Calculated properties

Rb3AlBi2 in Ibam was studied in r²SCAN+rVV10, where its VB1–VB2 splitting equals 0.13 eV.
Within r²SCAN, CaNd2S2F4 in I4/mmm is found to have a VB1–VB2 splitting of 0.00 eV.
C4H10N8O6 in P-1 was studied in r²SCAN+rVV10, where its VB1–VB2 splitting equals 0.10 eV.
Within r²SCAN, Ca3Pm2UN6 in C2/m is found to have a VB1–VB2 splitting of 0.09 eV.
Within r²SCAN, Na3RuH7 in P42/mnm is found to have a VB1–VB2 splitting of 0.00 eV.
Within r²SCAN, Nd2TeO6 in P2_12_12_1 is found to have a VB1–VB2 splitting of 0.00 eV.
Within r²SCAN+rVV10, KSrCdBr5 in C2/c is found to have a VB1–VB2 splitting of 0.03 eV.
RbLu(NH2)4 in C2/c was studied in r²SCAN, where its VB1–VB2 splitting equals 0.00 eV.
NaLi2Bi3S6 in C2/m was studied in r²SCAN, where its VB1–VB2 splitting equals 0.08 eV.
carbon tetrafluoride in C2/c was studied in r²SCAN+rVV10, where its VB1–VB2 splitting equals 0.00 eV.
AgGa(SeO4)2 in P-3 was studied in r²SCAN, where its VB1–VB2 splitting equals 0.00 eV.
Within r²SCAN+rVV10, C14H19N3O3 in P-1 is found to have a VB1–VB2 splitting of 0.10 eV.
lead sesquioxide in R-3 was studied in r²SCAN, where its VB1–VB2 splitting equals 0.45 eV.
CsAu2AsSe4 in I222 was studied in r²SCAN+rVV10, where its VB1–VB2 splitting equals 0.34 eV.
Within r²SCAN+rVV10, C17H13NO in P-1 is found to have a VB1–VB2 splitting of 0.12 eV.
Within r²SCAN+rVV10, Hg3AsI3 in Pm is found to have a VB1–VB2 splitting of 0.07 eV.